## ScPdCuGe₂ (No. 119), -2.4% isotropic strain within the (001) plane
DFT-r2SCAN results
min. optical phonon freq. at Γ (imag. as negative): 96.94 cm⁻¹

## CuAgAl₂Se₂Te₂ (No. 1)
PET-OMAD-S (machine-learned potential) results
transverse sound velocity v_t of the polycrystalline aggregate: 1.986 km s⁻¹
Θ_D (elastic): 225.8 K

## TeSeO₆ (No. 148), uniaxially strained by -1.2% along [0001]
DFT-r2SCAN results
volume: 10.4 Å³/atom

## BaSrAgAuO₄ (No. 2)
r2SCAN+D4 results
calculated bandgap energy: 0.97 eV

## AuTlSe₂ (No. 5)
DFT-PBEsol results
formation energy per atom: -0.05 eV per atom

## SrPbFeNbO6 (F-43m)
DFT-HSE06 results
remark: not the ground state; doubtful: two programs disagree under PBEsol
max. atomic spin moment m_s: 4.190 μB
excess enthalpy over a mechanical mixture of Fm-3m Sr₂FeNbO₆ and Fm-3m Pb₂FeNbO₆: -0.639 meV per atom

## TaNiIr₂ (No. 119)
HSE12s results
volume: 13.9 Å³/atom

## In₄As₃N (No. 221)
DFT-PBEsol results
remark: doubtful: the cell and its end members may not have kept one structure
excess enthalpy over a mechanical mixture of Fm-3m InN and Fm-3m InAs: 275.2 meV per atom